When ZnPtSr$_{2}$ [Amm2] is calculated with OFR2, the near-Fermi-level density of states (DOS, window half-width ≈ 0.4 eV) is 0.560 states/eV per atom.
When Ga$_{2}$AlCu$_{2}$Sc [Cccm] is calculated with r²SCAN+SOC, the near-Fermi-level density of states (DOS, window half-width ≈ 0.4 eV) is 0.276 states/eV per atom.
When TaWS3Te [P1] is calculated with HISS, the near-Fermi-level density of states (DOS, window half-width ≈ 0.4 eV) is 0.316 states/eV per atom.
We ran SOGGA on a neutral Al vacancy defect (Vac$_{Al}$) in Al$_{2}$CuAg$_{2}$ [R-3m] (supercell of 35 atoms) and found that its near-Fermi-level density of states (DOS, window half-width ≈ 0.4 eV) is 0.326 states/eV per atom.